First-principles data

DFT-r2SCAN gives the RhCu2 (0001) surface (P-3m1) (t_film = 6.3 Å) a near-Fermi-level density of states (DOS, window half-width ≈ 0.2 eV) of 1.110 states/eV per atom.
MACE-MPA-0 (machine-learned potential) predicts that a neutral S-on-W antisite in NbWMoS6 (P3m1) (36-atom cell, from the pure elements) (remark: doubtful: it includes the strain energy of another functional's geometry) has a defect formation energy of 5.44 eV.
DFT-PBEsol predicts that PbCdSn2TeSe3 (Pmmm) has a polycrystalline transverse sound velocity of 1.915 km s⁻¹ and an elastic-constant Debye temperature T_D of 212.3 K.
N12-SX predicts that CrHfCN (P3m1) has a maximum local spin moment of 2.671 Bohr magnetons.
DFT-r2SCAN predicts that Ru3Co4Rh (Pmm2) has a ΔE_f of 0.12 eV per atom.
DFT-PBEsol gives a C dopant on a Si site (C_Si) in alpha-cristobalite SiO2 (P4_12_12) (substituted fraction x = 1/16) a calculated maximum bandgap in the neighbourhood of the Fermi energy of 5.518 eV and a calculated HOMO-LUMO gap of 5.518 eV. Measurements on undoped SiO2 (phase not stated) find a band gap of 9.0 eV (indirect).
DFT-PBEsol predicts that ordered Sc0.875In0.125N (P4/mmm) has a second-order elastic constant C33 of 385.3 GPa, a second-order elastic constant C44 of 155.4 GPa and a ν_VRH of 0.206.
MS0 predicts that In4Al2P5Sb (P1) has a calculated maximum bandgap in the neighbourhood of the Fermi energy of 1.135 eV and a calculated HOMO-LUMO gap of 1.135 eV.
DFT-HSE06 predicts that Be2Cd5GaSe8 (I222) (well-separated dopants) (remark: doubtful: it includes the strain energy of another functional's geometry) has a pair interaction energy (negative = attractive) of -0.603 eV.
optB86b-vdW predicts that an Ag dopant on a Sn site (Ag_Sn) in CaSn2Br6 (C2/m) (substituted fraction x = 1/6) (remark: doubtful: it includes the strain energy of another functional's geometry) has an energy of substitution of 1.77 eV.
DFT-HSE06 predicts that a neutral Mg vacancy defect (Vac_Mg) in CaMgZn2Al2 (P-3m1) (36-atom host supercell) has a near-Fermi-level density of states (DOS, window half-width ≈ 0.4 eV) of 0.340 states/eV per atom.
r2SCAN-L gives the La2Pd6Al (10-11) surface (R-3m) (t_film = 9.6 Å) (remark: doubtful: it includes the strain energy of another functional's geometry) a surface energy of 1.08 J/m2.
r2SCAN+SOC predicts that neutral As on the Au site (As_Au) in Ti4AuC2As (P-6m2) (32-atom host supercell) has a near-Fermi-level density of states (DOS, window half-width ≈ 0.4 eV) of 0.595 states/eV per atom.
DFT-PBEsol predicts that ordered MgGa4.5Al0.5 (P4/mmm) has a near-Fermi-level density of states (DOS, window half-width ≈ 0.4 eV) of 0.377 states/eV per atom.
DFT-HSE06 gives neutral Y on the Mg site (Y_Mg) in Mg3Y3PtSi2 (P-62m) (27-atom host supercell) a near-Fermi-level density of states (DOS, window half-width ≈ 0.4 eV) of 0.251 states/eV per atom.
DFT-HSE06 gives the Zr4FeAg (110) surface (P4/mcc) (t_film = 9.2 Å) (remark: doubtful: it includes the strain energy of another functional's geometry) a surface energy of 1.14 J/m2.